r²SCAN predicts that the (21$\bar{3}$7) face of Ta$_{2}$W$_{4}$Mo intermetallic (space group R$\bar{3}$m) has an E$_{vac}$ − E$_{F}$ of 4.12 eV.

r²SCAN gives the (110) face of VFe intermetallic (space group Fd$\bar{3}$m) (no spin) an E$_{vac}$ − E$_{F}$ of 4.85 eV.

r²SCAN predicts that the (11$\bar{2}$0) face of Ti$_{3}$Se$_{3}$S (space group P6$_{3}$/m) has an E$_{vac}$ − E$_{F}$ of 4.43 eV.

r²SCAN predicts that the (0001) surface of Cu4Zn3Ga2 (space group R-3m) has an E$_{vac}$ − E$_{F}$ of 4.76 eV.

r²SCAN predicts that the (10$\bar{1}$1) face of PdRhO$_{2}$ (palladium rhodium oxide) (space group R$\bar{3}$m) has an E$_{vac}$ − E$_{F}$ of 5.63 eV.

r²SCAN predicts that the (301) face of AgAl$_{8}$ intermetallic (space group I4/mmm) has an E$_{vac}$ − E$_{F}$ of 4.10 eV.

r²SCAN gives the (51$\bar{1}$) face of Pd$_{8}$CuAu$_{2}$ intermetallic (space group C2/m) an E$_{vac}$ − E$_{F}$ of 5.21 eV.

r²SCAN gives the (112) face of LaZrPt intermetallic (space group Pnma) an E$_{vac}$ − E$_{F}$ of 3.19 eV.

r²SCAN predicts that the (10$\bar{1}$0) face of Eu$_{3}$H (europium hydride) (space group P6$_{3}$/mcm) has an E$_{vac}$ − E$_{F}$ of 2.71 eV.

r²SCAN gives the (010) face of Hf$_{3}$TiV$_{8}$ intermetallic (space group Cm) an E$_{vac}$ − E$_{F}$ of 3.72 eV.

r²SCAN predicts that the (211) face of Heusler InMnPd$_{2}$ has an E$_{vac}$ − E$_{F}$ of 4.26 eV.

r²SCAN gives the (130) face of Ti$_{3}$SnC (titanium tin carbide) (space group Cmcm) an E$_{vac}$ − E$_{F}$ of 4.10 eV.

r²SCAN predicts that the (21$\bar{3}$0) face of SrNi$_{2}$Pt$_{3}$ intermetallic (space group P6/mmm) has an E$_{vac}$ − E$_{F}$ of 3.78 eV.

r²SCAN+rVV10 predicts that the (11$\bar{2}$0) face of Mg$_{3}$Ag$_{4}$In intermetallic (space group R$\bar{3}$m) has an E$_{vac}$ − E$_{F}$ of 4.30 eV.

r²SCAN+rVV10 gives the (010) face of SrLaPt intermetallic (space group Pnma) an E$_{vac}$ − E$_{F}$ of 2.69 eV.

r²SCAN predicts that the (210) surface of Nd3TlN (space group Pm-3m) has an E$_{vac}$ − E$_{F}$ of 2.83 eV.

r²SCAN predicts that the (0001) surface of Fe3Ga2 (space group R-3m) has an E$_{vac}$ − E$_{F}$ of 4.62 eV.

r²SCAN+rVV10 predicts that the (100) surface of AuIn2 (space group Fm-3m) has an E$_{vac}$ − E$_{F}$ of 4.42 eV.

RPBE gives the (111) face of L12 AuPd$_{3}$ an E$_{vac}$ − E$_{F}$ of 5.12 eV.

r²SCAN predicts that the (1$\bar{2}$1) face of Co$_{13}$Ir$_{2}$ intermetallic (space group P$\bar{1}$) has an E$_{vac}$ − E$_{F}$ of 5.13 eV.

r²SCAN predicts that the (011) face of Ag$_{3}$Al intermetallic (space group Pmmn) has an E$_{vac}$ − E$_{F}$ of 4.34 eV.

r²SCAN gives the (111) surface of ScNi3 (space group Pm-3m) an E$_{vac}$ − E$_{F}$ of 4.13 eV.

r²SCAN+rVV10 gives the (001) face of Sc$_{4}$Te$_{4}$Se (space group C2/m) an E$_{vac}$ − E$_{F}$ of 4.40 eV.

r²SCAN gives the (100) surface of Y3Cu11 (space group Immm) an E$_{vac}$ − E$_{F}$ of 3.93 eV.